According to B3LYP-D4/C-PCM with 12 explicit outer waters, the aqueous species Pd(NO3)(H2O)3⁺ (square planar, singlet, ligand bound by 1 O; ligand, in any protonation state: nitrate) has a dav(Pd–O_ligand) of 2.021 angstrom, a mean Pd–O(H2O) bond length of 2.042 angstrom, a H-bond count with outer waters (solute as donor) of 5 and a count of accepted hydrogen bonds from outer-sphere water of 4.
According to RPBE on rescaled rev-vdW-DF2 geometries, the Rh(111) slab with a single N-for-Rh substitution at 2.2 Å depth (N relaxes off the site) (remark: the same calculation in rev-vdW-DF2 missed its lab check on pure metals) has an E_form(N_Rh) with respect to NH3(g) − 3/2 H2(g) and solid Rh of 3.20 eV and an E_seg (vs. equivalent site 4.3 Å deep, negative when this site is preferred) of -0.68 eV.
At the HISS level, H interstitial in amorphous In-Zn-O (In:Zn = 5:1) (174-atom sample no. 1, Fermi level at the conduction band minimum, against ½H2) (remark: a learned potential made the glass; the activation energy is too high, to judge by measurements) shows a combined formation (lowest) and long-range migration energy, E_f + Eb, in the +1 charge state of 0.01 eV.
According to r²SCAN, vanadium replacing germanium in zinc-blende GeSi (F-43m, No. 216) (remark: this charge state isn't settled) has a minimum V–Si interatomic distance in charge state 0 of 2.41 angstrom and a Δr(V) from the lattice site, q = 0 of 0.21 angstrom.
According to ωB97M-V/SMD//B3LYP-D4, the aqueous cleavage of the Ge-H bond of GeH(GeH3)F-H (a cluster model of germanium) by water (3 further explicit waters, in pure water, associative path) (remark: this method missed its lab check; no saddle was found, so a constrained structure stands in for it) has a free energy of the Ge–O bond-forming transition state TS1 relative to the isolated reactants at 25 °C of 22.6 kJ mol⁻¹.
According to rev-vdW-DF2, SiCl4 adsorbed on Si-terminated PtSi(011) (axes b < a < c) (remark: this method missed its lab check) has an E_ads (negative if bound) of -0.39 eV and a reaction energy to form it from the gases HCl, SiH4 and H2 of -3.54 eV.
At the r²SCAN with HSE06 band edges level, manganese replacing zirconium in monoclinic ZrO2 (remark: such peaks were too low in GaN; this method missed its lab check on levels) shows an emission peak energy for radiative electron capture in charge state 0 of 1.65 eV.
According to r²SCAN+rVV10 with PBEsol's Born charges and ε∞, perovskite CaTiO3 with 2 Ga for Ti and 1 O vacancy in 8 formula units (lowest arrangement found, stress-free, space group Pm, pseudocubic axes a ≤ b ≤ c, single domain at 0 K and fixed strain) (remark: this method missed its lab check; functionals disagree over twofold along one direction; the cell is polar, so this may be a frozen ferroelectric's response; r2SCAN+rVV10 overestimates undoped CaTiO3's permittivity) has a minimum eigenvalue of the total (electronic + ionic) dielectric tensor of 75.7, an intermediate principal static dielectric constant of 82.1 and a largest principal static dielectric constant of 197.
At the r²SCAN level, wurtzite Al0.75Sc0.25N containing 8.33 at.% yttrium relative to total cations ((0001) film at +1% biaxial strain, one quasi-random Al32Sc12Y4N48 cell) (remark: not checked against measurements) shows a κ⊥ (static, perpendicular to c, fixed strain) of 9.90 and a c-axis static dielectric constant, strain-clamped of 14.03.
At the transition-state theory on rev-vdW-DF2//r²SCAN+rVV10 level, the reaction O-H* + Ru(EtCp)(NC4H4) → O-Ru(NC4H4)* + EtCpH (Ru(EtCp)(NC4H4) = (ethylcyclopentadienyl)(pyrrolyl)ruthenium) on non-crystalline HfO2 with 6.7 surface OH groups per square nanometer (1.19 nm² cell, gas at 10 Pa) (remark: this method missed its lab check on sticking probabilities; one patch of a glass that a learned potential made; with estimated vibrations) shows a log10 of the forward rate constant from the adsorbed state (s⁻¹) at 250 °C of -8.7.
According to ωB97M-V/SMD//B3LYP-D4 with no outer waters, [Fe(C2O4)(H2O)4] in water (octahedral, quintet, ligand bound by 2 carboxyl O; ligand, in any protonation state: oxalate) has a highest occupied MO energy of -8.383 eV, a lowest virtual orbital energy εL (possibly a diffuse state) of 0.501 eV, a Gibbs energy of solvation in a continuum solvent of -378.6 kJ mol⁻¹ and an electric dipole moment of 29.46 D.
According to r²SCAN+rVV10, the ligand transfer F* + SiCl4 → Cl* + SiFCl3, which hands Cl to a top Al atom (originally bonded to 2 O and 2 F) on fluorinated alpha-Al2O3(0001), 10.2 F/nm² (1.37 nm² cell) (remark: the starting site has a lower form) has a Bader charge on the reacting Al atom in the transition state of 2.59 e, a Bader charge on the reacting F atom in the transition state of -0.91 e, a Bader charge on the reacting Si atom in the transition state of 3.02 e and a Bader charge on the reacting Cl atom in the transition state of -0.75 e.